First-principles data

At the HSE06-D3(BJ)//r2SCAN+rVV10 level, the reaction Cl* + H* → HCl(g) (recombinative desorption) at neighbouring atoms of two dimers in one row (Si-Cl and Si-H) on otherwise clean Si(001)-2×1 under −3.0% in-plane strain (surface supercell of 2.22 nm²) (remark: not checked against measurements; a state with two lone dangling bonds may have a lower, spin-polarized form) shows a reaction energy ΔE$_{r}$ to the isolated products of 2.54 eV.
At the RPBE//rev-vdW-DF2 level, the conversion of adsorbed CH$_{3}$C(CH)CH$_{2}$ and adsorbed oxygen into adsorbed CH$_{2}$C(CH)CH$_{2}$ and adsorbed OH on Ru(10$\bar{1}$5) (remark: not checked against measurements) shows a reaction energy relative to isolated adsorbed species, without coadsorbate interactions of -0.03 eV.
At the rev-vdW-DF2 level, the dissociation step *AlH(CH$_{3}$) → *AlH + *CH$_{3}$ on the (111) facet of Al$_{3}$Sc terminated by both Al and Sc (remark: this method puts whole depositions too far uphill) shows a reaction energy relative to isolated adsorbed species, without coadsorbate interactions of 0.48 eV.
According to RPBE//rev-vdW-DF2, the reaction IrCp(CO)* → Ir(Cp)* + CO* on Ir(211) (remark: this method puts whole depositions too far uphill) has a reaction energy relative to isolated adsorbed species, without coadsorbate interactions of -0.67 eV.
According to rev-vdW-DF2, splitting of chemisorbed HCl into chlorine and hydrogen adatoms on Mo(110) pre-covered by chlorine at 8.9 atoms/nm² (A = 1.12 nm²) (remark: not checked against measurements; the layer rearranges into a higher form than its reference, and a lower one may exist) has a reaction energy relative to isolated adsorbed species, without coadsorbate interactions of -0.64 eV.
According to optB88-vdW//r2SCAN+rVV10, the reaction Hf(MeCp)2Me(OMe) → Hf(MeCp)2(OMe)* + Me* (Hf(MeCp)2Me(OMe) = methoxo(methyl)bis(methylcyclopentadienyl)hafnium) at a full inhibitor layer of acetylacetone (enol) (bound by Hacac → C5H7O2* + ½ H2; 2.7 per nm²), less one molecule per cell, on clean Cu(111) surface (supercell area of 1.48 nm²) (remark: not checked against measurements; the inhibitors move aside, over an unknown barrier) has an energy of the adsorbed products relative to the separated reactants of -0.48 eV.
At the rev-vdW-DF2 level, the dissociation step *Co(CO)$_{3}$ → *Co(CO)$_{2}$ + *CO on the (110) facet of CoSi$_{2}$ terminated by both Co and Si (remark: this method puts whole depositions too far uphill) shows a reaction energy relative to isolated adsorbed species, without coadsorbate interactions of -0.30 eV.
According to RPBE//rev-vdW-DF2, Rh(CH$_{2}$CHCH$_{2}$)* + H* -> Rh* + CH$_{3}$CHCH$_{2}$* on rhodium(111) (remark: this method puts whole depositions too far uphill) has a reaction energy relative to isolated adsorbed species, without coadsorbate interactions of 0.74 eV.
At the r2SCAN+rVV10 level, the reaction Mg-O + H2O → Mg-OH + H-O of one molecule with one Mg-O bond in amorphous MgSiO3 (at one 3.04 Å bond picked as typical, with the attacked Mg bonded to 5 O, and the leaving O to 2 Si at angles of 77° and 149° to the bond) (remark: this method missed its lab check on reaction energies; a learned potential made the glass; other bonds change too; the search is unsure in glasses with a metal; the attacked bond doesn't fully break; counted from a lower form of the glass) shows an energy of reaction from the separated gas molecule and glass, negative when energetically favored of 0.70 eV.
According to r2SCAN+rVV10, the reaction O-H* + O-ZnMe* → (O)2Zn* + CH4 (later ligand exchange; following O-H* + ZnMe2 → O-ZnMe* + CH4; the grafted Zn is bonded to one O of the surface) on amorphous SiO2 with 4.1 OH per nm² (1.45 nm² cell) (remark: not checked against measurements; one patch of a glass that a learned potential made) has a reaction energy to the separated products at the best site found of 0.02 eV.
According to HSE06-D3(BJ)//r2SCAN+rVV10, the reaction [C6H6N]* + Hf(NMe2)4 → NMe2* + [C6H6N]Hf(NMe2)3 (Hf(NMe2)4 = tetrakis(dimethylamido)hafnium) at a full inhibitor layer of aniline (bound by aniline + OH* → C6H6N* + H2O; 2.7 per nm²) on amorphous MoO$_{3}$ with 4.1 OH/nm² (model of the native oxide on Mo) (supercell area of 1.46 nm²) (remark: not checked against measurements; one patch of a glass that a learned potential made) has a reaction energy to the fully separated products, referenced to the separated reactants of 0.51 eV.
According to optB88-vdW//rev-vdW-DF2, the splitting of adsorbed SiH into hydrogen and silicon adatoms on the CoSi(100) face with a mixed cobalt and silicon termination (remark: not checked against measurements) has a reaction energy relative to isolated adsorbed species, without coadsorbate interactions of -0.04 eV.
According to rev-vdW-DF2, the dissociation of adsorbed CH₃N(C)CH₂CNCH into adsorbed CH₃N(C)CH₂CNC and H on Ni(111) (remark: not checked against measurements) has a reaction energy relative to isolated adsorbed species, without coadsorbate interactions of -0.22 eV.
According to r2SCAN on r2SCAN+rVV10 geometries, the reaction Si-Si + HCl → Si-Cl + H-Si of one molecule with one Si-Si bond in hydrogenated amorphous silicon carbide (SiC:H) with 42% H (modelled as Si40C44H60) (mean over 3 typical bonds) (remark: the same calculation in r2SCAN+rVV10 missed its lab check on reaction energies; the glass is a bond-switching model; many such bonds gave no path) has an energy of reaction from the separated gas molecule and glass, negative when energetically favored of 0.38 eV.
At the rev-vdW-DF2 level, the reaction Ru(tmm)(CO)3* → Ru(CH2C(CH)CH2)(CO)3* + H* on Ru/Si-terminated CsCl-type RuSi(110) (tmm: trimethylenemethane) (remark: this method puts whole depositions too far uphill) shows a reaction energy relative to isolated adsorbed species, without coadsorbate interactions of -1.39 eV.
At the PBE0-D3(BJ) on r2SCAN+rVV10 geometries level, the reaction B-N + NH3 → B-NH2 + H-N of one molecule with one B-N bond in a-SiBCN containing 8 at.% H (Si$_{28}$B$_{24}$N$_{54}$C$_{8}$H$_{10}$ cell) (single reaction site chosen for low E$_{product}$, 1.51 Å bond, first shell of attacked B: 3 N, of leaving N: 1 B and 2 Si, θ at N = 96° and 105° relative to the bond) (remark: the same calculation in r2SCAN+rVV10 missed its lab check on reaction energies; the glass is a bond-switching model; this glass's gap and easiest reactions may be those of defects) shows an energy of reaction from the separated gas molecule and glass, negative when energetically favored of -2.25 eV.